DFT results

Y4SiSbTe2 (P2/m, #10) / GGA-PBEsol / N(E) within ~0.4 eV of E_F 0.287 states/eV per atom / arithmetic mean of the Voigt and Reuss shear moduli 39.77 GPa / isotropic Young's modulus in the Voigt–Reuss–Hill (VRH) scheme 99.43 GPa / isotropic Poisson ratio (VRH) 0.250
Ti2HgCl4 (C2/m, #12), Br replacing Cl (site 2 of 2), 6.25% Br / HSE06+D3 (remark: doubtful: the cells may differ in a second way, such as a distortion that only some of them made, so their differences needn't come from the stated change) / calculated largest energy gap near the Fermi level 0.953 eV / calculated energy gap between occupied and unoccupied states 0.953 eV
tetrataenite (NiFe), (110) face, 5.2 Å film / EAM (force field) / surface energy σ 1.70 J/m2
CdHg2S3 (C2, #5), Bi replacing Hg, 1 in 8 / HSE06+D3(BJ) (remark: doubtful: it includes the strain energy of another functional's geometry) / ΔE_sub 1.00 eV
Y6In5Ga (C2/m, #12) / r2SCAN meta-GGA / N(E) within ~0.4 eV of E_F 0.525 states/eV per atom
Pt5Ge (C2/m) / HSE06 hybrid DFT (remark: doubtful: it includes the strain energy of another functional's geometry) / formation energy -0.30 eV/atom
Pt2Cu (I4/mmm, #139), (001) face, 16.7 Å film / GGA-PBEsol / surface energy σ 2.20 J/m2
NbWMo2 (Immm, #71), (100) face, 6.3 Å film / r²SCAN+SOC / surface energy σ 3.61 J/m2